DFT results

r²SCAN+rVV10 predicts that the reaction B-N + HBr → B-Br + H-N of one molecule with one B-N bond in sp²-bonded amorphous BN (in the product state for one representative 1.46 Å B–N bond, attacked B initially coordinated by 3 N, leaving N by 3 B at 121° and 129° to that bond) (remark: the glass is a bond-switching model; the molecule splits at another bond first; the attacked bond doesn't fully break) has a q_Bader(attacked B) of 2.15 e, a net Bader charge on the departing N of -1.93 e, an AIM charge on the bromine atom from the reactant molecule of -0.62 e and a net Bader charge on the transferring H of 0.42 e. r²SCAN+rVV10 gives the reaction B-O + CH3OH → B-OCH3 + H-O of one molecule with one B-O bond in BPSG dielectric containing three boron and two phosphorus atoms per 14 silicon atoms (represented by Si28B6P4O75) (at one 1.36 Å bond picked as typical, with the attacked B bonded to 3 O, and the leaving O to 1 B and 1 Si at an angle of 139° to the bond, before the molecule comes) (remark: the glass is a bond-switching model) a q_Bader(attacked B) of 2.43 e and a net Bader charge on the departing O of -1.63 e.